amorphous InGaZnO4 cooled from the melt at 3 K/ps, O atom (bonded to 2 Ga and 1 Zn at 1.84 to 1.93 Å), pristine, quenched model 6 by HSE06 on r2SCAN geometries (remark: such values missed their lab check; a learned potential made the glass) → C_Q (e²qQ/h) of ¹⁷O 5.37 MHz
w-AlN, Sc–Zr complex (Sc_Al–Zr_Al), charge -1, spin 1, about Cs symmetry, nucleus: Al with 4 N at 1.83 to 1.90 Å, 3.24 Å from the atom with the most spin, mean of 2 alike by DD-PBE0 on HSE06 geometries (remark: the isotropic part lacks core polarization) → isotropic component of the aluminum-27 hyperfine interaction 11.8 MHz, b(²⁷Al) = (A∥ − A_iso)/2 0.75 MHz
bimolecular gas-phase addition step HF + MoO2Br2 → MoO(OH)Br2F by CCSD(T)//ωB97X-D3(BJ) (remark: not checked against measurements) → ΔrH(298 K) 16.3 kJ/mol
amorphous Ga-Zn-O with Ga:Zn = 1:2, O atom (bonded to 2 Ga and 2 Zn; 3.99 Å from the defect) at interstitial H (charge +1; as a hydroxyl; nearest metals Zn at 2.4 Å, Zn at 2.5 Å, Ga at 2.6 Å, Zn at 2.7 Å and Ga at 3.4 Å) by LAK on r2SCAN geometries (remark: such values missed their lab check; a learned potential made the glass; includes a lasting rearrangement of the glass) → C_Q (e²qQ/h) of ¹⁷O -2.58 MHz
clean W(110) + 7.1 F/nm², recoil ejection of WF from the surface, whole WF group kicked away from the surface along its normal, ligands shared with neighbours included, 10 W-W, 1 W-F and 1 F-W surface bonds, W 1.55 Å below the topmost atom, 0.85 nm² slab cell at 0 K by r2SCAN molecular dynamics (remark: not checked against measurements) → outward translational energy of desorbed WF (estimated, 11.99 eV recoil) 0.07 eV, outward translational energy of desorbed WF (estimated, 12.9 eV recoil) 0.99 eV, outward translational energy of desorbed WF (estimated, 14 eV recoil) 1.88 eV
sodium- and indium-codoped wurtzite ZnO, with 16.7% and 16.7% of cation sites occupied, respectively, single-domain, fully relaxed Zn32Na8In8O48 supercell, one special quasi-random structure by r²SCAN (remark: not checked against measurements; the gap is narrow, which makes responses unsure) → stiffness coefficient C11 155 GPa, stiffness coefficient C12 96 GPa, stiffness coefficient C13 83 GPa, stiffness coefficient C33 128 GPa, stiffness coefficient C44 32 GPa
amorphous In-Ga-Zn oxide (In:Ga:Zn = 3:1:1), Zn atom (bonded to 6 O; 3.62 Å from the defect) at an O vacancy (charge 0; the missing O was bonded to 2 In and 2 Zn; nearest metals Zn at 1.4 Å, Zn at 1.5 Å, In at 2.4 Å, In at 2.6 Å and Zn at 3.6 Å) by r²SCAN (remark: not checked against measurements; a learned potential made the glass; with the core hole its sign may differ) → Zn 1s XPS binding energy shift (initial-state approximation) referenced to the mean of all Zn sites in the defect-free film -0.18 eV, initial-state Zn 1s core-level binding energy shift relative to the same atom in the defect-free structure -0.06 eV
fluorinated monoclinic ZrO2(-111), with 18.0 F per nm², reaction Zr(py)2* + 4 F* → Zr vacancy + ZrF4(py)2(g) (py = pyridine) at a top Zr atom (originally bonded to 6 F; already out on the surface, 6.4 Å from its lattice site), in a rebuilt form of the surface, 1.33 nm² cell by RPBE//r2SCAN+rVV10 (remark: not checked against measurements; crowded by its periodic images; includes a rearrangement of the surface; the surface has many rebuilt forms, and lower ones may exist; the surface is metastable, as it has a lower form) → desorption energy (E_des) of the etch product 0.48 eV